Simulation summary

Formula & Symmetry & Functional & Remark & ΔH_mix from the I4/mmm end members In and Sb [meV per atom] \\
\hline
In5Sb3 & I4/mmm & DFT-PBE & doubtful: the cell and its end members may not have kept one structure & -35.91 \\